bare α-quartz SiO2(0001) closed by siloxane bridges, etch step (*O)2SiF2 + HF(g) + NH3(g) → (*O)SiF3 + *OH + NH3(g) (HF breaking the Si-O back bond, with NH3 as the proton's relay; once the site has reacted with 2 HF), supercell cross-section 1.44 nm²; rev-vdW-DF2//r2SCAN+rVV10 (remark: r2SCAN+rVV10 missed its lab check on barriers; a barrierless path may exist; a higher saddle may lie on the way; the saddle covers only a later part of the step); activation energy barrier with the start of the path taken as zero 0.32 eV; transition-state energy minus the sum of the isolated reactant energies -1.03 eV